First-principles data

With r2SCAN on HSE06 geometries, we obtain for a C interstitial paired with an O interstitial defect in 4H-SiC (4H polytype, charge -1, spin 1/2, about Cs symmetry, nucleus: Si with 4 C at 1.76 to 1.89 Å, 1.76 Å from the atom with the most spin) a net spin on the atom (in its Voronoi cell) of 0.008 electrons.
Calculations on a Ru interstitial defect in monoclinic HfO2 (#14) (charge +1, spin 1/2, about Ci symmetry, nucleus: Hf with 7 O at 2.03 to 2.28 Å, 4.72 Å from the atom with the most spin, mean of 2 alike) with DD-PBE0 on HSE06 geometries yield a net spin on the atom (in its Voronoi cell) of 0.006 electrons.
With HSE, we obtain for vanadium (V, which isn't a vacancy) on Si's site in diamond cubic Si (Fd-3m) (charge 0, spin 1/2, about D2d symmetry, nucleus: Si with 4 Si at 2.35 to 2.36 Å, 3.88 Å from the atom with the most spin, mean of 8 alike) (remark: the ground state is unsure; sensitive to the k-mesh) a net spin on the atom (in its Voronoi cell) of -0.003 electrons, a net s spin on the atom (in its PAW sphere) of 0.001 electrons and a net d spin on the atom (in its PAW sphere) of -0.001 electrons.
With HSE, we obtain for As replacing Si in beta-Si3N4 (charge -2, spin 1/2, about C1 symmetry, nucleus: As with 2 N at 1.88 to 1.91 Å, part of the defect and with the most spin) (remark: this charge is never the stable one) a net spin on the atom (in its Voronoi cell) of 0.567 electrons, a net s spin on the atom (in its PAW sphere) of 0.012 electrons, a net p spin on the atom (in its PAW sphere) of 0.332 electrons and a net d spin on the atom (in its PAW sphere) of 0.007 electrons.
With r2SCAN on HSE06 geometries, we obtain for C on O's site next to Sn on Si's site in α-quartz SiO2 (P3221) (charge +1, spin 1/2, about C1 symmetry, nucleus: Si with 4 O at 1.59 to 1.70 Å, 2.93 Å from the atom with the most spin) (remark: this charge is never the stable one) a net spin on the atom (in its Voronoi cell) of 0.008 electrons.
With r2SCAN on HSE06 geometries, we obtain for N replacing O in zircon (ZrSiO4) (charge 0, spin 1/2, about Cs symmetry, nucleus: O with 1 Si at 1.63 Å and 2 Zr at 2.13 to 2.29 Å, 2.83 Å from the atom with the most spin, mean of 2 alike) a net spin on the atom (in its Voronoi cell) of 0.024 electrons.